W at the fcc Ir Σ9 (221)[1-10] symmetric tilt GB, Ir substitutional site, 2.4 Å off the boundary plane, 1 solute/0.89 nm² by r²SCAN (remark: this method missed its lab check) -> segregation energy ΔE_seg from a bulk Ir substitutional site (negative if bound) 0.34 eV